Computed values

DFT (r2SCAN) gives Ge2BiSbTe5 in #1 (P1-ordered, unlike-pair fraction 56%) an electron effective mass of 0.14 mₑ.
DFT (LDA) gives ZnSe in #180 a computed minimum direct band gap of 0.540 eV. In experiments on ZnSe (F-43m), the band gap is 2.7 eV (p-type).
DFT-PBE gives Y2GeSiO7 in #8 (remark: doubtful) a m_h* (harmonic average over directions) of 2.858 mₑ.
PET-OMat-S (machine-learned potential) predicts that Pb3P2O8 in #5 has a G_VRH of 16.21 GPa, a Young's modulus (Voigt–Reuss–Hill average) of 38.30 GPa, a Poisson's ratio from the Hill-averaged bulk and shear moduli of 0.181, a polycrystalline longitudinal elastic wave velocity v_l of 2.482 km/s, a transverse sound velocity v_t of the polycrystalline aggregate of 1.549 km/s and a Θ_D (elastic) of 204.5 K.
DFT-PBEsol predicts that PbTiO4 in #65 has a volume of 12.1 A^3/atom.
DFT-PBE gives Co2Al13Cd in #38 an electronic DOS in a window of about ±0.4 eV centered on the Fermi energy of 0.423 states/eV per atom.
DFT (LDA) predicts that MoReS4 in #187 (remark: doubtful: it includes the strain energy of another functional's geometry) has a formation energy per atom of -0.78 eV per atom.
DFT-PBEsol predicts that Mn2CoPdNi4 in Pmmm (on the lattice of Mn2PtPdNi4) has an electronic DOS in a window of about ±0.2 eV centered on the Fermi energy of 1.110 states/eV per atom, a degree of spin polarisation around E_F of 0.13 % and a largest on-site spin moment of 3.248 μB.